DFT results

r2SCAN run on Ni₄(SeO₃)₂ClF₃ [Pc, monoclinic] finished: density = 4.85 g/cm³, energy above competing phases = 43 meV/atom, cohesive energy = 4.13 eV/atom
r2SCAN+rVV10 run on NaAlTe2 [I-42d] finished: density = 3.82 g/cm³, cohesive energy = 3.27 eV/atom
PBEsol run on Os₄GaSi₃ [P4/mmm, tetragonal] finished: density = 14.74 g/cm³, energy above competing phases = 37 meV/atom, states at Fermi level = 0.36 per eV per atom
r2SCAN+rVV10 run on Mg₂SnSb₂ [P3̄m1, trigonal] finished: density = 4.86 g/cm³, cohesive energy = 2.82 eV/atom
r2SCAN+rVV10 run on K5SnP3 [P21/c] finished: density = 2.54 g/cm³, energy above competing phases = -11 meV/atom, cohesive energy = 2.59 eV/atom
r2SCAN run on Ru2HfGa [Fm-3m] finished: density = 12.34 g/cm³, energy above competing phases = 17 meV/atom, cohesive energy = 6.09 eV/atom, states at Fermi level = 0.88 per eV per atom
PBEsol run on LaCuSi₃ [I4mm, tetragonal] finished: density = 5.52 g/cm³, energy above competing phases = 50 meV/atom, states at Fermi level = 0.43 per eV per atom
r2SCAN run on Co2Ni5Si14 [C2/m] finished: density = 5.00 g/cm³, energy above competing phases = 0 meV/atom, cohesive energy = 5.08 eV/atom, states at Fermi level = 0.11 per eV per atom
r2SCAN run on BaLa2ZnO5 [I4/mcm] finished: density = 6.74 g/cm³, energy above competing phases = -18 meV/atom, cohesive energy = 5.91 eV/atom
r2SCAN run on cubic zirconium vanadate [Pa3̄, cubic] finished: density = 2.86 g/cm³, energy above competing phases = -35 meV/atom, cohesive energy = 6.38 eV/atom; vs experiment: density 3.0223 g/cm³ (cubic, ceramic, 300 K, XRD Rietveld refinement)
r2SCAN+rVV10 run on ordered Sr₂.₅Ca₀.₅As₂ [Fdd2, orthorhombic] finished: density = 4.13 g/cm³, cohesive energy = 3.75 eV/atom
r2SCAN run on Na₃Zr₄Se₇ [C2/m, monoclinic] finished: density = 5.34 g/cm³, energy above competing phases = 77 meV/atom, cohesive energy = 4.59 eV/atom, states at Fermi level = 0.38 per eV per atom